r2SCAN run on hexagonal Ta5S8 (P6_3/mmc, No. 194) finished: Ta 5d orbital occupancy per atom = 4.0, S 3p orbital occupancy per atom = 4.4, S 3p-band center vs. E_F (occupied states) = -4.36 eV
r2SCAN run on monoclinic Na3Sc(PO4)2 (C2/m, No. 12) finished: average volume per atom = 12 Å³ per atom
r2SCAN run on orthorhombic ruthenium tetraboride (Pmmn, No. 59) finished: resistivity–mean free path product along the worst axis = 89.9 ×10⁻¹⁶ Ω m²
r2SCAN run on tetragonal Ta4W (I4/m, No. 87) finished: reflectivity (450 nm) = 46 %, reflectivity (550 nm) = 46 %, reflectivity (633 nm) = 48 %, reflectivity (650 nm) = 48 %